DFT results

SiO2/4H-SiC (polar faces), Si atom (bonded to 3 O at 1.64 to 1.67 Å and 1 Si at 2.63 Å; 1.3 Å from the defect's centre; 3.6 Å into the amorphous SiO2 from the interface at the C face (000-1) of 4H-SiC) at an O vacancy (charge 0; 2.5 Å into the amorphous SiO2 from the interface at the C face (000-1) of 4H-SiC) in a stack by HSE06 (remark: one small model of the interface) => intrinsic-atomic-orbital (IAO) charge of Si (ground state) 1.40 e